Simulation summary

derived from HSE06, and from the study of self-trapping (r²SCAN, with the carrier's self-interaction removed), with any spin-orbit correction predicts that Y2O2(O2) in C2/m has a calculated bandgap with any SOC correction, minus the depth of the hole polaron level of 3.66 eV.

derived from HSE06, and from the study of self-trapping (r²SCAN, with the carrier's self-interaction removed), with any spin-orbit correction predicts that In(SeO3)(OH) in P-1 has a calculated bandgap with any SOC correction, minus the depth of the hole polaron level of 3.20 eV.

derived from HSE06, and from the study of self-trapping (r²SCAN, with the carrier's self-interaction removed), with any spin-orbit correction predicts that RbCO2N6 in P-1 has a calculated bandgap with any SOC correction, minus the depth of the hole polaron level of 2.96 eV.